Compound & System & Functional & Remark & Lattice thermal conductivity perpendicular to the c axis at room temperature [W/m·K] & Phonon thermal conductivity parallel to the c-axis at room temperature [W/m·K] \\
\hline
4H-SiC & Cd incorporated on the Si sublattice, 4H polytype, hexagonal (h) Si site, charge -2, no free-carrier scattering, 1e20 defects/cm³ & r2SCAN + T-matrix and Boltzmann transport & this method missed its lab check on dopants that give free carriers; the defect's scattering is probably a little low & 169 & 147 \\